1. O-deficient, Ba-doped monoclinic ZrO₂ (P21/c), 6.25% of cation sites holding Ba and 3.12% of O sites empty for charge neutrality, in-plane lattice fixed to the polar phase's (111) plane at -2% biaxial strain, most stable orientation of this phase, one Zr₃₀Ba₂O₆₂ special quasirandom structure: r2SCAN+rVV10 volume per cation site 35.13 Å³, mean in-plane stress (positive if tensile) -2.5 GPa
2. Sc/F co-doped ZrO₂ (antipolar o-phase, Pbca, 12.5% Sc on cation sites, 6.25% F on anion sites), zero pressure, one Zr₂₈Sc₄O₆₀F₄ SQS: r2SCAN+rVV10 volume per cation site 33.61 Å³
3. wz-GaN:Zn,Ti with 8.33% Zn and 8.33% Ti as percentages of all cation sites, (0001) film, εxx = εyy = +2%, single SQS cell (Ga₄₀Zn₄Ti₄N₄₈): r2SCAN+rVV10 volume per cation site 23.52 Å³, c/a ratio 1.568, mean internal parameter u 0.3837, mean in-plane stress (positive if tensile) 7.7 GPa
4. tetragonal (P42/nmc) Hf0.5Zr0.5O2 with Ba on 3.12% of the cation sites and compensating vacancies on 1.56% of the O sites, clamped to the polar phase's (111) plane at +2% biaxial strain, in its own lowest orientation, one quasi-random Zr16Hf15BaO63 cell: r2SCAN+rVV10 (remark: the tetragonal cell is distorted, and is tetragonal only on average) volume per cation site 34.39 Å³, mean in-plane stress (positive if tensile) 3.8 GPa
5. wurtzite GaN with La on 8.33% of the cation sites, (0001) film at -2% biaxial strain, one quasi-random Ga44La4N48 cell: r2SCAN+rVV10 volume per cation site 23.33 Å³, c/a ratio 1.670, mean internal parameter u 0.3728, mean in-plane stress (positive if tensile) -7.9 GPa
6. planar-constrained hexagonal h-GaN with 16.7% of the cations replaced by In, zero pressure, one Ga₄₀In₈N₄₈ SQS: r2SCAN+rVV10 volume per cation site 23.46 Å³, c/a ratio 1.418
7. Ti-doped polar orthorhombic ZrO₂ (Pca2₁) with Ti on 6.25% of cation sites, (111) film with εxx = εyy = -3% in the film plane, one Zr₃₀Ti₂O₆₄ SQS supercell, homogeneous reversal, former spacer layers carrying the polarization afterwards and former polar layers acting as spacers: r2SCAN+rVV10 volume per cation site (at the transition state) 33.06 Å³, computed band gap (at the transition state) 3.36 eV
8. Y,Nb-codoped polar orthorhombic ZrO₂ (Pca2₁) with 6.25% Y and 6.25% Nb on the cation sites, zero stress, single Zr₂₈Y₂Nb₂O₆₄ SQS, lowest-energy unconstrained switching path found, 32 f.u. reversed: r2SCAN+rVV10 volume per cation site (at the transition state) 34.16 Å³, computed band gap (at the transition state) 3.76 eV
9. cation–anion codoped Pca2₁ HfO₂ (Ta on 6.25% of cation sites, N on 3.12% of anion sites), zero pressure, one Hf₃₀Ta₂O₆₂N₂ SQS: r2SCAN+rVV10 volume per cation site 33.01 Å³, mean polar displacement of the anions from their fluorite sites 0.283 Å
10. Ti-doped polar orthorhombic ZrO₂ (Pca2₁) with Ti on 3.12% of cation sites, stress-free, single Zr₃₁TiO₆₄ special quasirandom structure, collective polarization reversal through the Pbcm intermediate with oxygen crossing the cation planes: r2SCAN+rVV10 volume per cation site (at the transition state) 32.89 Å³, computed band gap (at the transition state) 3.62 eV
11. wurtzite AlN with In on 16.7% of the cation sites, (0001) film at +3% biaxial strain, one quasi-random Al40In8N48 cell: r2SCAN+rVV10 volume per cation site 23.13 Å³, c/a ratio 1.532, mean internal parameter u 0.3894, mean in-plane stress (positive if tensile) 11.6 GPa
12. antipolar orthorhombic (Pbca) ZrO2 with La on 6.25% of the cation sites and compensating vacancies on 1.56% of the O sites, with the dopants filling adjacent cation planes in turn, normal to the polar phase's c axis, variable-cell relaxation to zero stress, Zr₃₀La₂O₆₃ supercell: r2SCAN+rVV10 volume per cation site 34.25 Å³
13. wurtzite Al₀.₇₅Sc₀.₂₅N doped with Zn on 12.5% of cation sites and charge-compensated by vacancies on 4.17% of the N sites, zero pressure, single Al₃₀Sc₁₂Zn₆N₄₆ SQS realization, uniform (no nucleation or domain walls) switching through the layered hexagonal structure: r2SCAN+rVV10 volume per cation site (at the transition state) 21.91 Å³, c/a ratio (at the transition state) 1.292, computed band gap (at the transition state) 0.62 eV
14. polar orthorhombic (Pca21) HfO2 with Sc on 3.12% of the cation sites and Ta on 3.12% of the cation sites, stress-free, one quasi-random Hf30ScTaO64 cell, uniform polarization reversal with oxygen crossing the cation planes, through Pbcm: r2SCAN+rVV10 volume per cation site (at the transition state) 32.19 Å³, computed band gap (at the transition state) 4.39 eV
15. P42/nmc-phase HfO₂ whose cation sites are 3.12% Be and whose O sites are 1.56% vacant, the vacancies compensating the dopant, in-plane lattice fixed to the polar phase's (001) plane at -2% biaxial strain, most stable orientation of this phase, one Hf₃₁BeO₆₃ special quasirandom structure: r2SCAN+rVV10 (remark: the tetragonal cell is distorted, and is tetragonal only on average) volume per cation site 32.25 Å³, mean in-plane stress (positive if tensile) -7.7 GPa
16. wurtzite-type GaN with boron substituted on 8.33% of the cation sites, ε = +2% (biaxial), (0001) film, Ga₄₄B₄N₄₈ SQS supercell, collective wurtzite-to-wurtzite inversion via the layered-hexagonal geometry: r2SCAN+rVV10 volume per cation site (at the transition state) 21.97 Å³, c/a ratio (at the transition state) 1.566, computed band gap (at the transition state) 2.43 eV